Simulation summary

- NbWB2 in Amm2: r2SCAN meta-GGA mean Bader effective charge Q_B of Nb 1.25 e, mean Bader effective charge Q_B of W 0.60 e, mean Bader effective charge Q_B of B -0.92 e
- trigonal Cs₃Ac(AsO₄)₂ in #164: r2SCAN meta-GGA volume 20.9 Å^3/atom
- monoclinic NaSr₄F₁₀ in #12: r2SCAN meta-GGA volume 15.6 Å^3/atom
- monoclinic Rb₂(H₆TeO₆)(SO₄) in #14: r2SCAN meta-GGA energy above the ground-state hull 0.0 meV/atom, cohesive energy E_c 3.85 eV/atom, D_calc 3.33 g/cc, heat of formation with spin-orbit effects included -1.392 eV/atom
- TaPtCuZn in F-43m: r2SCAN meta-GGA avg. Bader vol. (Ta) 13.4 Å^3, avg. Bader vol. (Pt) 20.8 Å^3, avg. Bader vol. (Cu) 12.7 Å^3, avg. Bader vol. (Zn) 11.7 Å^3
- tetragonal K₂MnF₄ in #139: r2SCAN+U shifted to the HSE06 gap threshold energy for direct absorption of 1 per micrometer 6.57 eV, calculated absorption onset relative to the band gap 1.72 eV, threshold energy for direct absorption of 10 per micrometer 7.65 eV, α at 589 nm (direct transitions only) 0.00 per μm, photovoltaic efficiency limit of a 0.5 μm film from direct optical transitions 0.0 %
- ScRhInAl4 in P4/mmm: r2SCAN meta-GGA volume 17.8 Å^3/atom
- triclinic La₂MgMoO₆ in #2: r2SCAN+U elastic tensor component C45 2.2 GPa, elastic tensor component C46 -11.8 GPa, elastic tensor component C56 13.8 GPa
- monoclinic Rb₃ZnB₅O₁₀ in #14: r2SCAN meta-GGA mean Bader effective charge Q_B of Rb 0.89 e, mean Bader effective charge Q_B of Zn 1.34 e, mean Bader effective charge Q_B of B 2.41 e, mean Bader effective charge Q_B of O -1.61 e
- Sr4CaCr2O6S2 in P-4m2: r2SCAN meta-GGA formation enthalpy -2.65 eV/atom
- orthorhombic La₂Ni₉Sb in #65, 121Sb Mössbauer spectrum: r2SCAN meta-GGA Sb isomer shift δ (vs. InSb) 2.91 mm/s, antimony nuclear quadrupole coupling e²Qq 2.27 mm/s, antimony electric field gradient (V_zz) -5.18 ×10²¹ V/m², asymmetry parameter of the electric field gradient at Sb 0.88
- monoclinic CsKAuSb in #11: r2SCAN+rVV10 electron effective mass m_e* along the b direction 0.22 m_0, effective mass m_n* for electrons 2° away from the a axis 0.50 m_0, electron effective mass m_e* at 2° from the (001) normal 1.5 m_0